Relaxed structures from a DFT study of Mn on In's site at the In core of the 90° Shockley partial in InP (F-43m)

They can include metastable forms and reference structures, such as a clean host or a free molecule. Learned potentials proposed many of the starting structures, and made any amorphous part.

The defect in the dipole's cell (In287MnP288, charge -2, net moment 4 μB), relaxed in r2SCAN:
576
Lattice="20.4103 -20.5032 0.021 22.9027 20.5032 -0.0398 0 0 16.707" pbc="T T T"
P 11.414 -10.676 0.021
P 18.673 -10.679 0.007
In 21.088 -9.827 0.006
P 21.13 -7.268 0.01
P 28.301 -7.262 0.006
In 8.955 -6.369 0.015
In 23.539 -6.403 0.007
In 30.699 -6.416 0.019
P 30.765 -3.863 0.004
P 37.697 -3.921 -0.011
P 8.86 -3.815 0.017
P 23.67 -3.847 0.009
In 3.979 -2.976 0.003
In 18.913 -2.986 0.002
In 26.073 -2.958 -0.001
P 3.596 -0.431 0.029
In 8.235 0.418 0.04
P 36.88 2.936 -0.01
P 22.06 2.984 -0.004
P 29.361 2.963 -0.013
In 17.366 3.9 0.003
In 24.485 3.854 -0.004
P 31.878 6.34 0.029
P 17.441 6.444 0.009
P 24.596 6.415 -0.002
In 34.299 7.238 -0.011
In 19.832 7.283 -0.001
In 27.02 7.261 0.002
P 12.648 9.803 -0.012
P 19.843 9.835 0
P 27.052 9.825 -0.007
In 15.044 10.635 0.028
In 22.239 10.695 -0.011
In 29.474 10.679 0.002
P 29.444 13.244 -0.017
P 22.189 13.252 -0.021
In 17.391 14.037 -0.011
In 24.593 14.108 -0.024
In 19.642 17.499 -0.035
In 31.846 3.746 0.092
P 15.008 13.179 0.073
In 33.165 -3.067 0.236
In 14.522 0.597 0.212
P 33.901 -0.61 0.816
In 12.036 0.595 1.475
P 35.972 -0.607 1.752
P 12.75 -3.723 1.935
In 12.671 -6.3 2.032
P 29.98 -0.474 2.004
In 25.299 0.447 2.042
In 40.885 0.446 2.038
P 11.423 3.044 2.022
In 6.757 3.903 2.035
In 9.066 7.291 2.035
P 20.851 16.643 2.05
In 23.236 17.513 2.045
P 22.884 20.062 2.03
P 17.634 -17.508 2.086
In 20.043 -16.65 2.09
P 19.919 -14.094 2.093
P 27.084 -14.054 2.07
In 15.024 -13.272 2.097
In 22.325 -13.242 2.09
P 15.032 -10.689 2.092
P 22.288 -10.685 2.092
P 29.449 -10.672 2.081
In 31.86 -9.886 2.09
In 10.213 -9.77 2.113
In 17.459 -9.826 2.097
In 24.688 -9.821 2.09
P 31.845 -7.352 2.089
P 17.508 -7.258 2.102
P 24.719 -7.267 2.092
P 10.231 -7.182 2.102
In 19.935 -6.406 2.099
In 27.12 -6.411 2.089
P 27.216 -3.858 2.082
P 5.231 -3.817 2.105
P 20.077 -3.846 2.106
In 36.51 -3.108 2.084
In 22.503 -2.972 2.094
In 29.615 -3.015 2.085
In 7.654 -2.914 2.137
In 15.272 -2.931 2.066
P 15.894 -0.444 2.123
P 22.866 -0.428 2.09
In 4.804 0.431 2.122
In 18.264 0.422 2.116
P 4.397 2.977 2.071
P 18.501 2.979 2.089
P 25.688 2.992 2.084
In 35.538 3.705 2.076
In 20.894 3.85 2.092
In 28.152 3.823 2.084
In 13.785 3.942 2.054
P 35.504 6.31 2.066
P 21.004 6.409 2.089
P 28.234 6.396 2.09
P 13.84 6.478 2.087
In 30.674 7.227 2.12
In 16.245 7.265 2.096
In 23.406 7.277 2.088
P 16.248 9.809 2.11
P 23.438 9.838 2.081
P 30.705 9.814 2.091
In 18.637 10.666 2.09
In 25.849 10.697 2.08
P 18.59 13.217 2.084
P 25.816 13.259 2.069
In 20.975 14.088 2.07
In 28.232 14.126 2.074
In 34.226 -6.522 2.204
P 7.253 -0.375 2.241
P 33.026 2.866 2.228
P 34.164 -3.99 2.36
In 32.319 0.385 2.579
P 12.317 -0.424 3.857
In 37.13 0.421 3.954
In 11.643 -2.888 4.094
P 39.619 -0.433 4.062
In 1.151 0.432 4.149
In 28.811 0.417 4.063
P 14.92 2.972 4.128
P 36.861 2.97 4.144
P 7.874 3.111 4.145
In 39.293 3.837 4.129
In 10.264 3.947 4.114
P 10.256 6.489 4.125
P 24.447 16.647 4.138
In 19.651 17.531 4.126
P 21.233 -17.519 4.181
In 23.631 -16.66 4.183
P 16.28 -14.102 4.179
P 23.51 -14.106 4.182
In 18.7 -13.247 4.18
In 25.903 -13.247 4.177
P 11.419 -10.685 4.193
P 18.677 -10.685 4.181
P 25.855 -10.696 4.18
In 28.251 -9.861 4.173
In 13.831 -9.773 4.174
In 21.092 -9.83 4.181
P 21.136 -7.271 4.182
P 28.247 -7.323 4.179
P 13.857 -7.188 4.155
In 30.661 -6.579 4.183
In 16.306 -6.368 4.19
In 23.544 -6.402 4.18
In 9.031 -6.24 4.192
P 30.632 -4.06 4.157
P 37.712 -3.894 4.179
P 16.42 -3.805 4.2
P 23.676 -3.846 4.179
P 9.068 -3.635 4.197
In 3.946 -2.991 4.181
In 18.886 -2.969 4.193
In 26.085 -2.981 4.171
P 3.554 -0.447 4.163
P 26.411 -0.433 4.159
In 14.708 0.4 4.201
In 21.745 0.438 4.212
P 29.344 2.944 4.195
P 22.074 2.988 4.181
In 17.309 3.827 4.17
In 24.495 3.859 4.172
P 31.875 6.342 4.232
P 17.409 6.386 4.181
P 24.611 6.424 4.174
In 19.803 7.249 4.176
In 34.305 7.227 4.159
In 12.654 7.295 4.172
In 27.032 7.283 4.172
P 12.642 9.833 4.175
P 19.83 9.805 4.173
P 27.078 9.853 4.167
In 15.052 10.62 4.204
In 22.225 10.677 4.17
In 29.503 10.728 4.17
P 15.03 13.157 4.244
P 22.179 13.234 4.159
P 29.511 13.311 4.156
In 17.395 14.057 4.174
In 24.58 14.093 4.155
P 19.323 -0.435 4.258
In 31.847 3.755 4.312
In 32.926 -3.116 4.44
In 8.363 0.593 4.369
P 32.243 -0.633 5.077
In 10.842 0.596 5.638
P 30.182 -0.627 5.966
P 36.159 -0.49 6.102
In 29.589 -3.119 6.24
In 40.852 0.433 6.152
P 11.43 3.042 6.176
In 13.819 3.861 6.229
P 13.834 6.417 6.243
In 9.065 7.289 6.223
P 25.804 13.242 6.243
In 20.975 14.096 6.243
In 28.219 14.101 6.238
P 20.847 16.653 6.218
In 23.234 17.524 6.224
P 22.884 20.075 6.202
P 17.612 -17.516 6.263
In 20.027 -16.661 6.271
P 19.908 -14.102 6.273
P 27.084 -14.064 6.279
In 22.317 -13.251 6.274
In 15.071 -13.225 6.269
P 15.052 -10.654 6.261
P 22.281 -10.691 6.273
P 29.45 -10.67 6.265
In 31.855 -9.866 6.288
In 10.216 -9.773 6.28
In 17.478 -9.813 6.269
In 24.681 -9.828 6.269
P 17.526 -7.253 6.266
P 24.709 -7.275 6.272
P 31.845 -7.329 6.295
P 10.23 -7.185 6.277
In 34.24 -6.523 6.345
In 19.951 -6.402 6.272
In 27.112 -6.441 6.273
In 12.669 -6.304 6.268
P 27.19 -3.89 6.271
P 5.207 -3.849 6.261
P 20.096 -3.846 6.271
P 12.737 -3.721 6.276
In 22.523 -2.975 6.274
In 36.511 -3.036 6.25
In 7.617 -2.925 6.261
In 15.239 -2.916 6.312
P 6.993 -0.438 6.296
P 22.919 -0.434 6.291
In 4.629 0.423 6.29
In 18.093 0.432 6.332
In 25.335 0.457 6.279
P 4.383 2.981 6.258
P 18.476 2.976 6.267
P 25.678 3.003 6.27
In 20.882 3.841 6.264
In 28.126 3.849 6.257
In 35.641 3.838 6.268
In 6.755 3.889 6.261
P 20.996 6.402 6.265
P 28.228 6.413 6.267
P 35.557 6.402 6.25
In 16.231 7.244 6.269
In 23.4 7.267 6.26
In 30.663 7.259 6.297
P 16.245 9.79 6.287
P 23.433 9.828 6.257
P 30.699 9.836 6.266
In 18.635 10.652 6.26
In 25.845 10.682 6.255
P 18.596 13.202 6.252
P 34.195 -3.985 6.434
P 15.636 -0.378 6.431
P 33.222 2.935 6.402
In 33.853 0.447 6.749
P 10.559 -0.448 7.994
In 29.128 0.423 8.224
In 37.368 0.397 8.157
P 13.888 -7.222 8.34
P 37.705 -3.927 8.324
In 11.27 -2.907 8.267
P 26.627 -0.43 8.286
P 39.765 -0.449 8.278
P 36.885 2.935 8.338
P 7.937 2.974 8.318
P 29.39 2.972 8.319
P 14.997 3.105 8.341
In 39.294 3.849 8.323
In 10.286 3.911 8.267
P 10.252 6.455 8.303
In 34.306 7.247 8.343
In 12.655 7.259 8.328
P 12.646 9.799 8.341
P 27.051 9.823 8.349
In 22.236 10.695 8.345
P 29.44 13.242 8.336
P 22.186 13.252 8.335
In 17.395 14.031 8.336
In 24.59 14.106 8.331
P 24.464 16.662 8.314
In 19.647 17.498 8.311
P 21.232 -17.52 8.363
In 23.63 -16.659 8.371
P 16.283 -14.091 8.362
P 23.519 -14.099 8.363
In 18.702 -13.239 8.364
In 25.905 -13.209 8.361
P 11.417 -10.67 8.374
P 18.677 -10.676 8.362
P 25.877 -10.658 8.359
In 13.84 -9.795 8.357
In 21.092 -9.822 8.362
In 28.28 -9.816 8.356
P 21.138 -7.262 8.364
P 28.303 -7.264 8.363
In 8.951 -6.372 8.369
In 16.329 -6.391 8.36
In 23.55 -6.396 8.364
In 30.705 -6.426 8.378
P 30.776 -3.867 8.364
P 8.853 -3.818 8.364
P 16.471 -3.836 8.364
P 23.695 -3.836 8.363
In 3.972 -2.979 8.358
In 18.919 -2.984 8.367
In 26.108 -2.958 8.362
P 3.564 -0.439 8.427
P 19.316 -0.446 8.384
In 1.138 0.429 8.363
In 8.179 0.395 8.371
In 21.733 0.437 8.364
P 22.057 2.987 8.36
In 31.874 3.773 8.443
In 17.37 3.902 8.358
In 24.48 3.859 8.358
P 17.438 6.445 8.361
P 24.594 6.417 8.355
P 31.882 6.358 8.38
In 19.829 7.285 8.354
In 27.019 7.259 8.36
P 19.84 9.835 8.355
In 15.046 10.622 8.374
In 29.472 10.678 8.358
P 15.014 13.164 8.413
In 33.184 -3.087 8.587
In 14.518 0.595 8.555
P 33.951 -0.63 9.14
In 12.012 0.623 9.77
P 36.006 -0.626 10.071
P 12.73 -3.697 10.311
P 17.63 -17.507 10.444
P 19.918 -14.094 10.449
P 27.097 -14.079 10.433
In 22.324 -13.24 10.449
P 15.037 -10.685 10.449
P 22.291 -10.682 10.447
P 29.451 -10.684 10.44
In 31.857 -9.887 10.446
In 24.691 -9.817 10.45
P 24.727 -7.262 10.449
In 27.128 -6.405 10.449
In 12.664 -6.281 10.396
P 27.244 -3.851 10.446
In 36.528 -3.131 10.426
In 22.524 -2.968 10.45
In 15.256 -2.924 10.427
P 30.068 -0.478 10.386
P 22.934 -0.427 10.435
In 25.391 0.439 10.382
In 40.864 0.445 10.395
P 4.418 2.974 10.43
P 25.704 2.99 10.43
P 11.425 3.066 10.351
In 35.543 3.714 10.425
In 28.169 3.808 10.442
In 6.793 3.872 10.404
In 13.786 3.957 10.4
P 35.511 6.318 10.418
P 20.996 6.408 10.445
P 28.242 6.384 10.438
P 13.84 6.489 10.437
In 9.075 7.276 10.399
In 16.245 7.269 10.45
In 23.4 7.275 10.445
P 23.434 9.837 10.437
P 30.705 9.815 10.446
In 18.635 10.668 10.445
In 25.846 10.694 10.436
P 18.587 13.219 10.439
P 25.812 13.257 10.423
In 20.972 14.09 10.425
In 28.229 14.122 10.428
P 20.845 16.645 10.404
In 23.232 17.513 10.401
P 22.864 20.061 10.401
In 20.04 -16.65 10.451
In 15.029 -13.267 10.452
In 10.214 -9.769 10.467
In 17.463 -9.823 10.453
P 31.841 -7.353 10.453
P 17.516 -7.256 10.46
P 10.231 -7.182 10.454
In 34.234 -6.555 10.546
In 19.944 -6.403 10.455
P 5.227 -3.82 10.456
P 20.095 -3.844 10.463
In 29.65 -3.015 10.465
In 7.648 -2.92 10.488
P 15.806 -0.426 10.53
In 4.824 0.429 10.491
In 18.198 0.425 10.495
P 18.483 2.979 10.452
In 20.881 3.849 10.452
In 30.678 7.229 10.479
P 16.246 9.812 10.465
P 7.287 -0.378 10.613
P 33.042 2.886 10.567
P 34.194 -4.031 10.685
In 32.444 0.384 10.929
P 12.019 -0.31 12.215
In 37.092 0.411 12.324
P 39.59 -0.436 12.413
P 21.244 -17.518 12.535
In 23.645 -16.66 12.537
P 16.277 -14.107 12.534
P 23.516 -14.105 12.536
In 25.913 -13.251 12.531
In 18.696 -13.249 12.535
P 11.419 -10.685 12.547
P 18.678 -10.687 12.535
P 25.863 -10.698 12.534
In 28.258 -9.856 12.53
In 13.829 -9.767 12.528
In 21.092 -9.83 12.536
P 21.142 -7.272 12.536
P 28.256 -7.316 12.537
P 13.855 -7.181 12.509
In 30.663 -6.543 12.545
In 16.305 -6.364 12.543
In 23.55 -6.399 12.535
In 9.025 -6.254 12.545
P 30.674 -4.028 12.541
P 37.707 -3.896 12.54
P 23.693 -3.844 12.534
P 9.049 -3.656 12.547
In 3.949 -2.992 12.536
In 18.884 -2.969 12.541
In 26.104 -2.975 12.537
In 11.588 -2.829 12.456
P 3.568 -0.448 12.526
P 26.466 -0.433 12.513
In 1.158 0.433 12.508
In 21.754 0.433 12.54
In 28.893 0.392 12.489
P 29.357 2.941 12.549
P 14.882 2.984 12.49
P 22.075 2.984 12.529
P 36.848 2.963 12.498
P 7.941 3.058 12.503
In 17.281 3.825 12.53
In 24.5 3.848 12.523
In 39.282 3.831 12.484
In 10.32 3.916 12.494
P 17.399 6.386 12.538
P 24.611 6.414 12.523
P 10.27 6.465 12.485
In 19.795 7.248 12.532
In 34.307 7.226 12.514
In 12.656 7.299 12.529
In 27.034 7.271 12.522
P 12.642 9.835 12.53
P 19.825 9.806 12.529
P 27.077 9.843 12.518
In 22.221 10.677 12.525
In 29.5 10.721 12.526
P 22.176 13.236 12.514
P 29.505 13.303 12.51
In 17.391 14.055 12.531
In 24.578 14.094 12.509
P 24.447 16.65 12.493
In 19.643 17.53 12.482
P 16.417 -3.802 12.552
P 19.319 -0.435 12.599
In 14.509 0.425 12.566
P 31.88 6.338 12.585
In 15.053 10.621 12.562
P 15.027 13.155 12.604
In 8.566 0.546 12.7
In 31.855 3.746 12.667
In 33.002 -3.094 12.751
P 32.378 -0.657 13.291
Mn 11.045 0.597 14.174
P 30.235 -0.55 14.431
P 36.184 -0.491 14.5
In 40.832 0.429 14.505
P 22.872 20.075 14.548
P 17.608 -17.518 14.615
In 20.025 -16.664 14.62
P 19.908 -14.104 14.625
P 27.098 -14.08 14.625
In 15.065 -13.23 14.622
In 22.316 -13.25 14.623
P 15.049 -10.66 14.611
P 22.283 -10.69 14.626
P 29.454 -10.677 14.618
In 31.855 -9.861 14.643
In 10.216 -9.774 14.634
In 17.475 -9.817 14.621
In 24.683 -9.822 14.617
P 17.524 -7.257 14.615
P 24.716 -7.269 14.626
P 31.844 -7.326 14.65
P 10.229 -7.186 14.631
In 19.949 -6.406 14.621
In 27.118 -6.419 14.626
In 12.661 -6.284 14.614
P 20.093 -3.852 14.616
P 27.216 -3.87 14.635
P 5.217 -3.84 14.615
P 12.716 -3.698 14.617
In 22.518 -2.98 14.619
In 29.604 -3.015 14.597
In 36.507 -3.037 14.618
In 7.633 -2.927 14.618
P 7.111 -0.416 14.628
P 22.916 -0.44 14.62
In 4.715 0.428 14.615
In 25.332 0.448 14.615
P 4.412 2.982 14.604
P 11.423 2.964 14.562
P 18.465 2.972 14.615
P 25.686 2.996 14.618
In 20.875 3.834 14.611
In 28.137 3.843 14.617
In 35.621 3.824 14.627
In 6.795 3.867 14.605
In 13.78 3.871 14.597
P 13.831 6.425 14.603
P 20.994 6.397 14.616
P 28.23 6.41 14.618
P 35.553 6.393 14.605
In 16.228 7.247 14.629
In 9.077 7.281 14.577
In 23.401 7.262 14.61
P 16.242 9.795 14.649
P 23.434 9.825 14.609
P 30.701 9.83 14.62
In 18.633 10.655 14.617
In 25.846 10.681 14.605
P 18.592 13.206 14.611
P 25.808 13.244 14.594
In 20.972 14.098 14.599
In 28.224 14.107 14.592
P 20.842 16.656 14.575
In 23.23 17.525 14.578
In 34.237 -6.513 14.707
In 15.22 -2.906 14.656
In 18.052 0.43 14.657
In 30.666 7.251 14.652
P 34.192 -3.982 14.797
P 15.577 -0.362 14.751
P 33.208 2.914 14.761
In 33.841 0.41 15.065
P 10.603 -0.416 16.356
In 28.998 0.407 16.528
In 11.268 -2.877 16.629
P 39.765 -0.449 16.645
In 37.367 0.398 16.556
In 10.309 3.905 16.629
P 21.235 -17.522 16.706
In 23.632 -16.661 16.708
P 16.28 -14.093 16.715
P 23.52 -14.101 16.709
In 18.7 -13.242 16.715
In 25.905 -13.207 16.695
P 25.877 -10.657 16.705
In 13.837 -9.8 16.704
In 28.279 -9.813 16.702
P 13.885 -7.227 16.677
In 16.325 -6.393 16.705
P 16.467 -3.838 16.698
P 19.319 -0.449 16.69
P 26.506 -0.432 16.685
In 1.158 0.427 16.692
In 21.73 0.436 16.687
P 7.946 2.988 16.692
P 14.992 3.109 16.693
In 39.29 3.848 16.676
P 10.256 6.451 16.664
In 12.655 7.263 16.689
P 24.469 16.665 16.664
